First-principles data

compound, space group, case, theory, remark, result
(10-10)-oriented Ni5Mn surface, "P-62m, no. 189", 14.8 Å film, DFT-PBEsol, -, density of states within about 0.2 eV of the Fermi level 1.552 states/eV per atom; spin polarisation near the Fermi level -40.88 %; largest spin moment on one atom 3.076 μB
Mg4RhPd2Au, R-3m, "(11-20) surface, 4.5 Å film", DFT-r2SCAN, doubtful, density of states within about 0.2 eV of the Fermi level 0.161 states/eV per atom
(100)-oriented ScYSb surface, "P4/nmm, no. 129", 8.6 Å film, DFT (LDA), -, density of states within about 0.2 eV of the Fermi level 1.264 states/eV per atom
Y6MnSn2, -, "(10-10) film, about 14 Å thick (on the ordered crystal's own axes), with Ge for the outermost Sn", DFT-HSE06, -, density of states within about 0.2 eV of the Fermi level 0.415 states/eV per atom; spin polarisation near the Fermi level -60.02 %; largest spin moment on one atom 4.114 μB
(110)-oriented RhTa4 surface, "I4/m, no. 87", 5.0 Å film, DFT-PBEsol, -, density of states within about 0.2 eV of the Fermi level 1.488 states/eV per atom
CaPtAuAl2, P4/nmm, -, DFT-HSE06, -, density of states within about 0.2 eV of the Fermi level 0.429 states/eV per atom
(001)-oriented Ga2Ir4SrGe4 surface, "I-42m, no. 121", 13.4 Å film, DFT-r2SCAN, -, density of states within about 0.2 eV of the Fermi level 0.344 states/eV per atom
(10-10)-oriented Sn6InCu3Au2 surface, "P-3m1, no. 164", 3.7 Å film, DFT-PBEsol, doubtful, density of states within about 0.2 eV of the Fermi level 0.426 states/eV per atom
CaLa5, P4/mmm, -, OFR2, -, density of states within about 0.2 eV of the Fermi level 1.587 states/eV per atom
(101)-oriented InCo2Nb2 surface, "P4/mbm, no. 127", 4.2 Å film, DFT-r2SCAN, -, density of states within about 0.2 eV of the Fermi level 0.879 states/eV per atom
NbRu6Al5, Immm, "(001) surface, 12.7 Å film", DFT-HSE06, -, density of states within about 0.2 eV of the Fermi level 0.458 states/eV per atom
(100)-oriented Ag5Pt6 surface, "C2/m, no. 12", 7.4 Å film, DFT-HSE06, -, density of states within about 0.2 eV of the Fermi level 0.480 states/eV per atom
GaAg2SrGe, "I4mm, no. 107", -, r²SCAN-L, -, density of states within about 0.2 eV of the Fermi level 0.391 states/eV per atom
(101)-oriented Sn2Ta surface, "I4/mcm, no. 140", 6.5 Å film, r²SCAN+SOC, "doubtful: the cells may differ in a second way, such as a distortion that only some of them made, so their differences needn't come from the stated change", density of states within about 0.2 eV of the Fermi level 0.623 states/eV per atom
Pd4RhSc5, "P4/mmm, no. 123", -, r²SCAN+SOC, "doubtful: the k-mesh, or the interpolation on it, may be too coarse", density of states within about 0.2 eV of the Fermi level 0.569 states/eV per atom
TiF, R-3m, "sheet, 4 layers", HISS, -, density of states within about 0.2 eV of the Fermi level 0.238 states/eV per atom
(10-10)-oriented RhMn5 surface, "P-62m, no. 189", 15.1 Å film, DFT-PBEsol, "doubtful: the cells may be in different spin or electronic states, so their differences needn't come from the stated change", density of states within about 0.2 eV of the Fermi level 1.303 states/eV per atom
(010)-oriented V2Ti2C3 surface, "C2/m, no. 12", 7.5 Å film, DFT-HSE06, -, density of states within about 0.2 eV of the Fermi level 0.264 states/eV per atom
HfIn2, -, "(010) film, about 14 Å thick, with Cd for the outermost In", HISS, -, density of states within about 0.2 eV of the Fermi level 0.446 states/eV per atom
(100)-oriented Zn2Pd5Si surface, "Pbam, no. 55", 13.4 Å film, DFT-HSE06, -, density of states within about 0.2 eV of the Fermi level 0.246 states/eV per atom
NiSnSb, Pmn21, "(010) surface, 10.9 Å film", r²SCAN+rVV10, doubtful, density of states within about 0.2 eV of the Fermi level 0.529 states/eV per atom
(001)-oriented IrFe2 surface, "Cmcm, no. 63", 10.1 Å film, DFT-PBEsol, not the ground state; doubtful, density of states within about 0.2 eV of the Fermi level 1.198 states/eV per atom; spin polarisation near the Fermi level -9.02 %; largest spin moment on one atom 2.402 μB
(101)-oriented Fe2ThGe2 surface, "I4/mmm, no. 139", 11.3 Å film, DFT-HSE06, -, density of states within about 0.2 eV of the Fermi level 0.300 states/eV per atom; spin polarisation near the Fermi level 1.58 %; largest spin moment on one atom 2.920 μB
Al2CuNi, "R3m, no. 160", -, DFT-HSE06, -, density of states within about 0.2 eV of the Fermi level 0.287 states/eV per atom; mean Fermi velocity 7.412 10⁵ m/s
MgAuCu2, I4/mmm, "(100) surface, 5.8 Å film", DFT-r2SCAN, -, density of states within about 0.2 eV of the Fermi level 0.329 states/eV per atom
(0001)-oriented Al3Zn4 surface, "P6_3/m, no. 176", 6.9 Å film, HSEsol, -, density of states within about 0.2 eV of the Fermi level 0.411 states/eV per atom
Sn2AuCo3, -, "(10-10)-oriented film, about 11 Å thick (on the ordered crystal's own axes)", mBEEF, -, density of states within about 0.2 eV of the Fermi level 0.540 states/eV per atom; spin polarisation near the Fermi level -24.85 %; largest spin moment on one atom 1.804 μB
(101)-oriented Sn4Rh surface, "P4/nbm, no. 125", 8.5 Å film, DFT (LDA), -, density of states within about 0.2 eV of the Fermi level 0.452 states/eV per atom
Ag2Pd3Pt, -, "(001)-oriented film, about 8 Å thick (on the ordered crystal's own axes), with Cu for the outermost Ag", DFT-r2SCAN, -, density of states within about 0.2 eV of the Fermi level 1.125 states/eV per atom
(010)-oriented In3Se2S2 surface, "C2/m, no. 12", 9.6 Å film, DFT-PBEsol, -, density of states within about 0.2 eV of the Fermi level 0.160 states/eV per atom
Ag2AuBa4, "C2/m, no. 12", -, DFT-r2SCAN, -, density of states within about 0.2 eV of the Fermi level 0.711 states/eV per atom
(10-10)-oriented CoTi6S2 surface, "P-62m, no. 189", 11.6 Å film, DFT-r2SCAN, -, density of states within about 0.2 eV of the Fermi level 0.704 states/eV per atom; spin polarisation near the Fermi level 14.32 %; largest spin moment on one atom 0.940 μB